crystal  space group  expt.  functional  formation energy per atom [eV atom⁻¹]
CaO<sub>2</sub>  C2/c, no. 15  CaO2 (C11, I4/mmm): formation enthalpy = -652.7 kJ/mol (298.15 K)  MACE-MPA-0 (machine-learned potential)  -2.12
KCNSe  P2<sub>1</sub>/c, no. 14  -  r²SCAN+D3(BJ)-ATM  -0.45